DFT results

Q: What does LDA give for ordered Al0.75In0.25Se [Cm, #8] (remark: doubtful: it includes the strain energy of another functional's geometry)?
A: The energy of mixing ΔE_mix (reference states: InSe and AlSe, both in space group R3m) is 1.213 meV atom⁻¹.

Q: What does HSE06+D3(BJ) give for AlIn3Se4 [Cm] (remark: doubtful: it includes the strain energy of another functional's geometry)?
A: The energy of mixing ΔE_mix (reference states: InSe and AlSe, both in space group R3m) is 5.17 meV atom⁻¹.